{"formula": "BaBi3Pd", "sg": "Pmn21, No. 31", "xc": "r²SCAN+rVV10", "interband ε2 (0.5 eV)": 55, "interband ε2 (0.75 eV)": 34, "interband ε2 (1 eV)": 35, "interband ε2 (1.25 eV)": 25, "interband ε2 (1.5 eV)": 23, "interband ε2 (2 eV)": 19}
{"formula": "CaCu2Zn", "sg": "P63/mmc, No. 194", "xc": "r²SCAN", "electrons per atom (filled shells, Cu 3d)": 9.8, "band centre from the Fermi level (filled shells, Cu 3d) [eV]": -3.18, "electrons per atom (filled shells, Zn 3d)": 10, "band centre from the Fermi level (filled shells, Zn 3d) [eV]": -7.43}